Calculated properties

HISS run on substitutional N on an O site near the amorphous HfO₂/amorphous InGa₃Zn₂O₈ interface, d = 1.9 Å from interface 1 into a-HfO₂, first shell 3 Hf / 1 Zn (remark: one site in one model; a metastable level in HSE06; includes a wider rearrangement of the stack; the same calculation in HSE06 missed its lab check) finished: defect level (+2/+1) above EV of a-InGa₃Zn₂O₈ = 2.70 eV
DFT (r2SCAN) run on substitutional Zn on an Al site near the amorphous Al₂O₃/amorphous InGa₃Zn₂O₈ interface, layer: amorphous Al₂O₃, distance from interface 2: 0.2 Å, bonded atoms: 4 O (remark: one site in one model; a metastable level in HSE06; the glass itself may hold the carrier; the same calculation in HSE06 missed its lab check) finished: defect level (0/-1) above EV of a-InGa₃Zn₂O₈ = 0.64 eV